PET-MAD-S 1.6 (machine-learned potential) run on Ga5Al3N8 in Cm, Cm order with 58% unlike pairs finished: E − E(Cm order, 50% unlike pairs) = -1.768 meV/atom
LDA run on Fe5Co4Pd in P4/mmm finished: near-Fermi-level density of states (DOS, window half-width ≈ 0.2 eV) = 0.855 states/eV per atom, spin polarization near the Fermi level = -60.14 %, maximum atom-resolved spin moment = 2.728 Bohr magnetons
PBE run on HgZnSeTe in R3m finished: formation energy = -0.36 eV atom⁻¹
PBEsol run on LaMnSi2 in Cmcm, +2% biaxial strain in the (010) plane, other dimensions held finished: near-Fermi-level density of states (DOS, window half-width ≈ 0.2 eV) = 0.494 states/eV per atom, spin polarization near the Fermi level = -26.41 %, maximum atom-resolved spin moment = 1.775 Bohr magnetons, strain energy = 12.32 meV/atom, mean in-plane normal stress in the tension-positive convention = 5.187 GPa [experiment: unstrained LaMnSi2 (TbFeSi2 type, Cmcm): ordered moment 2.07 μB (for Mn, neutron diffraction)]